Simulation summary

| compound | case | method | remark | result |
|---|---|---|---|---|
| clean Ni(111) | ordered monolayer of the alkyne C8H6 (R-C≡CH → RCC* + ½ H2, R = phenyl), molecules packed at 3.85 per nm², 2 to a cell | BEEF-vdW on rev-vdW-DF2 geometries | not checked against measurements | reaction energy per molecule (from the uncoated surface and the gas, negative if favourable) -1.50 eV; work function of the uncoated surface 5.28 eV |
| OH-terminated amorphous InGaZnO<sub>4</sub> (6.9 OH nm⁻²) | band of the bend of OH bonded to Ga and In (mixed with the bend of OH bonded to two Zn; the 3rd highest in wavenumber of 4 such; one mode per cell) at the reacting site after the step O-H* + O-WF5* → (O)2WF4* + HF (earlier: WF6 binds at O-H and loses F as HF), 1.2 nm² supercell | rev-vdW-DF2 | such values missed their lab check in r2SCAN+rVV10; one small patch, and a learned potential made the glass; the product may have lower forms | harmonic wavenumber 897 cm-1 |
| amorphous indium gallium zinc oxide with an atomic ratio of In:Ga:Zn = 3:2:1 | Ga atom (bonded to 4 O at 1.82 to 1.89 Å) (the lower in coupling of 2 such), quenched, defect-free, sample ID 5 | r2SCAN | such values missed their lab check; a learned potential made the glass | quadrupole coupling C_Q of ⁷¹Ga -20.5 MHz; field-gradient asymmetry η 0.04 |
| indium gallium oxide (amorphous, 2 In per 1 Ga) | O atom (bonded to 2 In and 1 Ga; 3.47 Å from the defect) at interstitial H (charge -1; as a hydroxyl; nearest metals In at 2.8 Å, In at 2.9 Å, Ga at 2.9 Å, In at 3.0 Å and In at 3.1 Å) | HSE06 on r2SCAN geometries | such values missed their lab check; a learned potential made the glass; metals trap two of the electrons, and in HSE06 such forms are almost never as stable as charge +1; includes a lasting rearrangement of the glass | quadrupole coupling C_Q of ¹⁷O 3.13 MHz |